Ba3SrZn8 [P3m1] / r2SCAN meta-GGA / N(EF): 0.53 per eV per atom
Zr2Ru5SiB2 [P4/mbm] / r2SCAN meta-GGA / N(EF): 0.35 per eV per atom